Compound; Space group; Method; Remark; Result
Hf2ZrNi4Sb4; No. 121; r²SCAN+SOC; The undoped crystal's own electrons and holes change the coefficient by 10 μV/K or more up to 10¹⁸ per cm³ at 600 K and up to 10¹⁹ at 900 K, and the second set's often at heavier doping and lower temperature too. Those values, of which some even have their sign reversed, hang on the gap, and on giving electrons and holes the same relaxation time. HSE06 gives these bands a gap of 0.87 eV; "undoped Seebeck coefficient with scattering by density of states (600 K) -337 μV/K; undoped Seebeck coefficient with scattering by density of states (900 K) -290 μV/K"
WAlB; No. 63; r²SCAN+SOC; The undoped crystal's own electrons and holes change the coefficient by 10 μV/K or more up to 10²¹ per cm³ at 300 K, up to 10²¹ at 600 K and up to 10²¹ at 900 K, and the second set's often at heavier doping and lower temperature too. Those values, of which some even have their sign reversed, hang on the overlap, and on giving electrons and holes the same relaxation time. r2SCAN can close a real gap. HSE06 gives these bands no gap; "undoped Seebeck coefficient with scattering by density of states (300 K) 7 μV/K; undoped Seebeck coefficient with scattering by density of states (600 K) 10 μV/K; undoped Seebeck coefficient with scattering by density of states (900 K) 9 μV/K"
CdGa4Sb4S; No. 160; r²SCAN+SOC; The undoped crystal's own electrons and holes change the coefficient by 10 μV/K or more up to 10¹⁸ per cm³ at 600 K and up to 10¹⁹ at 900 K, and the second set's often at heavier doping and lower temperature too. Those values, of which some even have their sign reversed, hang on the gap, and on giving electrons and holes the same relaxation time. r2SCAN usually makes a gap too narrow. HSE06 gives these bands a gap of 0.55 eV; "undoped Seebeck coefficient with scattering by density of states (300 K) -369 μV/K; undoped Seebeck coefficient with scattering by density of states (600 K) -191 μV/K; undoped Seebeck coefficient with scattering by density of states (900 K) -134 μV/K"
PtSe4; P21/c; HSE06+SOC; -; "undoped Seebeck coefficient with scattering by density of states (300 K) -1 μV/K; undoped Seebeck coefficient with scattering by density of states (600 K) 4 μV/K; undoped Seebeck coefficient with scattering by density of states (900 K) 12 μV/K"
ZnInGaTe2Se2; C2; HSE06+SOC; -; undoped Seebeck coefficient with scattering by density of states (900 K) -694 μV/K
Sr2AlSiP; No. 11; r²SCAN+SOC; The undoped crystal's own electrons and holes change the coefficient by 10 μV/K or more up to 10¹⁸ per cm³ at 600 K and up to 10¹⁹ at 900 K, and the second set's often at heavier doping and lower temperature too. Those values hang on the gap, and on giving electrons and holes the same relaxation time. r2SCAN usually makes a gap too narrow. HSE06 gives these bands a gap of 0.73 eV; "undoped Seebeck coefficient with scattering by density of states (300 K) 611 μV/K; undoped Seebeck coefficient with scattering by density of states (600 K) 326 μV/K; undoped Seebeck coefficient with scattering by density of states (900 K) 223 μV/K"
Sn2TeSe6; C2/m; r²SCAN+SOC; The undoped crystal's own electrons and holes change the coefficient by 10 μV/K or more up to 10¹⁹ per cm³ at 600 K and up to 10²⁰ at 900 K, and the second set's often at heavier doping and lower temperature too. Those values, of which some even have their sign reversed, hang on the gap, and on giving electrons and holes the same relaxation time. r2SCAN usually makes a gap too narrow. HSE06 gives these bands a gap of 0.58 eV; "undoped Seebeck coefficient with scattering by density of states (300 K) -276 μV/K; undoped Seebeck coefficient with scattering by density of states (600 K) -146 μV/K; undoped Seebeck coefficient with scattering by density of states (900 K) -97 μV/K"
NbS2Br2; P-1; r²SCAN+SOC; -; undoped Seebeck coefficient with scattering by density of states (900 K) -728 μV/K
BaGaSnH; No. 156; r²SCAN+SOC; The undoped crystal's own electrons and holes change the coefficient by 10 μV/K or more up to 10¹⁸ per cm³ at 600 K and up to 10¹⁹ at 900 K, and the second set's often at heavier doping and lower temperature too. Those values hang on the gap, and on giving electrons and holes the same relaxation time. r2SCAN usually makes a gap too narrow. HSE06 gives these bands a gap of 0.69 eV; "undoped Seebeck coefficient with scattering by density of states (300 K) -551 μV/K; undoped Seebeck coefficient with scattering by density of states (600 K) -297 μV/K; undoped Seebeck coefficient with scattering by density of states (900 K) -178 μV/K"
InAlSe2; No. 15; r²SCAN+SOC; The undoped crystal's own electrons and holes change the coefficient by 10 μV/K or more up to 10¹⁸ per cm³ at 600 K and up to 10¹⁹ at 900 K, and the second set's often at heavier doping and lower temperature too. Those values, of which some even have their sign reversed, hang on the gap, and on giving electrons and holes the same relaxation time. r2SCAN usually makes a gap too narrow. HSE06 gives these bands a gap of 0.56 eV; "undoped Seebeck coefficient with scattering by density of states (300 K) -521 μV/K; undoped Seebeck coefficient with scattering by density of states (600 K) -295 μV/K; undoped Seebeck coefficient with scattering by density of states (900 K) -220 μV/K"
chalcopyrite LiInTe2; No. 122; r²SCAN+SOC; -; undoped Seebeck coefficient with scattering by density of states (900 K) -462 μV/K
GeS2; P42/nmc; r²SCAN+SOC; -; undoped Seebeck coefficient with scattering by density of states (900 K) -804 μV/K